Simulation summary

Formula & System & Method & E$_{B}$(Pt 4f7/2) (E$_{F}$ = 0, calibrated to one experimental line) [eV] & Pt 4f7/2 relative binding energy (substrate line set to zero) [eV] \\
\hline
bare Pt(111) slab & surface Pt atom (bonded to 9 Pt, and to C of the adsorbate; 0.2 Å above the adsorbate-free surface's top heavy atom; one of 2 alike) beside intact adsorbed C2H4, adsorbed at a surface density of 0.94 × 10¹⁴ per cm² & RPBE ΔSCF on r²SCAN+rVV10 geometries & 71.35 & 0.29 \\